{"formula": "reaction Ru(tmm)* + O* → Ru* + CH2C(CH2)CH2O* on Ru(10-11)", "case": "tmm: trimethylenemethane", "xc": "rev-vdW-DF2", "remark": "the saddle is only one stage's, and another may be higher; DFT didn't follow the whole path", "TS Ru···C distance (bond cleavage) [angstrom]": 2.09, "length of the forming C-O bond in the transition state [angstrom]": 1.96, "ν‡ (magnitude of the imaginary frequency, fixed slab) [cm-1]": 411, "net Bader charge of the adsorbate at the transition state [e]": -0.86, "zero-point energy correction to the forward activation energy [eV]": -0.02}